Calculated properties

We ran HSE06@PBE on K2ClI in R-3m and found that its calculated smallest direct gap is 4.636 eV. When GaAlPAs in Pmm2 is calculated with GLLB-SC, the calculated smallest direct gap is 2.351 eV. When CdZn2SSe2 in P3m1 is calculated with GW (G0W0@PBE), the calculated smallest direct gap is 1.948 eV. We ran HSE06@PBE on Ta2LiAgO6 in R3 (in the NaLiTa2O6 lattice) and found that its calculated smallest direct gap is 4.191 eV. We ran HSE06 hybrid DFT on SiGe7 in P-43m (+1.6% biaxial strain in the (111) plane, other dimensions held) (remark: doubtful: the step to a band edge, which was taken from another method's bands, may not hold here) and found that its calculated smallest direct gap is 0.555 eV. When Ga4Al3As6Bi in I-4m2 is calculated with PBE+D3 (remark: doubtful: the gap is so narrow that the bands may be crossed or inverted), the calculated smallest direct gap is 0.187 eV. When PdLiO6Cl in P312 is calculated with DFT (PBE), the calculated smallest direct gap is 1.486 eV. When GaY2N3 in I4/mmm is calculated with PBEsol0, the calculated smallest direct gap is 2.469 eV.